{"compound": "bare TiN(100) versus amorphous SiO2 with 4.1 OH per nm²", "system": "initial uptake of bis(cyclopentadienyl)ruthenium after the inhibitor aniline (100 Pa; a layer with a one-molecule gap in each cell wherever it stays), precursor at 10 Pa", "method": "transition-state theory on r²SCAN+rVV10 (no better than guessing on published processes)", "remark": "this method missed its lab check on sticking probabilities; first steps on ideal surfaces, not a film's selectivity; one patch of a glass that a learned potential made; the slab has a lower form; this approach missed its lab check on selectivity; uptake on TiN(100) is rough", "log10 of the uptake rate on TiN(100) over that on SiO2 at 250 °C": 12.4, "log10 of the uptake rate on TiN(100) over that on SiO2 at 350 °C": 9.8}